Task: estimate the PET-OMAD-S (machine-learned potential) result for NbMoN2 (R-3m) (remark: doubtful: it relaxed to a cell whose proportions differ from the given one's by over 8%).
Answer: stiffness matrix element C11 365.4 GPa, stiffness matrix element C12 308.0 GPa, stiffness matrix element C13 270.8 GPa, stiffness matrix element C33 357.4 GPa and stiffness matrix element C44 166.4 GPa

Q: What does SevenNet-0 (machine-learned potential) give for NaK3Se2O6 (P-3)?
A: The stiffness matrix element C11 is 31.61 GPa, the stiffness matrix element C12 is 42.59 GPa, the stiffness matrix element C13 is 12.32 GPa, the stiffness matrix element C33 is 42.06 GPa and the stiffness matrix element C44 is 3.38 GPa.

Q: What does MACE-MPA-0 (machine-learned potential) give for Li2CuSb (Fm-3m)?
A: The stiffness matrix element C11 is 37.85 GPa, the stiffness matrix element C12 is 47.32 GPa and the stiffness matrix element C44 is 45.23 GPa.

Task: estimate the MACE-MPA-0 (machine-learned potential) result for Zn4CdAu2Pt (R-3m).
Answer: stiffness matrix element C11 142.6 GPa, stiffness matrix element C12 95.71 GPa, stiffness matrix element C13 60.37 GPa, stiffness matrix element C33 140.7 GPa and stiffness matrix element C44 2.78 GPa

Q: What does DFT-LDA give for Cu3Ir (Fm-3m) (remark: doubtful: the cell is unstable against strain in DFT)?
A: The stiffness matrix element C11 is 224.5 GPa, the stiffness matrix element C12 is 238.4 GPa and the stiffness matrix element C44 is 120.9 GPa.

Q: What does DFT-LDA give for InNaTe2 (I4/mcm)?
A: The stiffness matrix element C11 is 29.06 GPa, the stiffness matrix element C12 is 31.76 GPa, the stiffness matrix element C13 is 12.28 GPa, the stiffness matrix element C33 is 72.97 GPa and the stiffness matrix element C44 is 9.63 GPa.

Task: estimate the MACE-MPA-0 (machine-learned potential) result for calcium disulphide (I4/mmm).
Answer: stiffness matrix element C11 97.71 GPa, stiffness matrix element C12 42.97 GPa, stiffness matrix element C13 -3.27 GPa, stiffness matrix element C33 35.05 GPa and stiffness matrix element C44 -5.90 GPa

Task: estimate the DFT (PBEsol) result for Fe3AlSi (Pm-3m).
Answer: stiffness matrix element C11 345.7 GPa, stiffness matrix element C12 14.65 GPa, stiffness matrix element C44 -2.38 GPa and largest atomic spin magnetic moment 1.688 μB